Computed values

MACE-MPA-0 (machine-learned potential) predicts that W2MoN3 (space group Amm2) has a lowest zone-centre optic mode frequency (negative when imaginary) of 114.2 1/cm.

PET-OMat-S (machine-learned potential) gives YbAl2Sb2 (space group #164) a lowest zone-centre optic mode frequency (negative when imaginary) of 80.12 1/cm.

MACE-MPA-0 (machine-learned potential) gives SnGeSi2O8 (space group #65) a lowest zone-centre optic mode frequency (negative when imaginary) of 149.0 1/cm.

DFT (PBE) predicts that an atomically thin sheet of ordered InSe0.5S0.5 has a lowest zone-centre optic mode frequency (negative when imaginary) of 39.17 1/cm.

DFT (PBE) predicts that open-framework Si (Si24) (space group #63) (under biaxial strain of -1.5% in the (001) plane) has a lowest zone-centre optic mode frequency (negative when imaginary) of 56.82 1/cm.

MACE-MPA-0+D3(BJ) (machine-learned potential) predicts that BaSc2HfO6 (space group #155) has a lowest zone-centre optic mode frequency (negative when imaginary) of -223.8 1/cm.

Tersoff (force field) predicts that hexagonal-diamond Ge (space group P63/mmc) (+0.75% biaxial strain in the (0001) plane) has a lowest zone-centre optic mode frequency (negative when imaginary) of 109.2 1/cm.

DFT (PBE) gives NbP (space group #109) a lowest zone-centre optic mode frequency (negative when imaginary) of 179.6 1/cm.

r2SCAN meta-GGA predicts that zinc-blende GaN (space group #216) (under biaxial strain of +1% in the (001) plane) has a lowest zone-centre optic mode frequency (negative when imaginary) of 534.8 1/cm and an ε∞ (isotropic average) of 5.553. In the lab, unstrained GaN (zinc blende, F-43m) shows an electronic permittivity of 5.35 (single crystal, 300 K).

PET-OMat-S (machine-learned potential) predicts that Sr2MgWO6 (space group #87) (under biaxial strain of +1% in the (001) plane) has a lowest zone-centre optic mode frequency (negative when imaginary) of -47.20 1/cm.

PET-MAD-S 1.6 (machine-learned potential) predicts that RbWN2F (space group #123) has a lowest zone-centre optic mode frequency (negative when imaginary) of -547.8 1/cm.

MACE-MPA-0 (machine-learned potential) predicts that ScYAlN3 (space group #156) has a lowest zone-centre optic mode frequency (negative when imaginary) of 130.8 1/cm.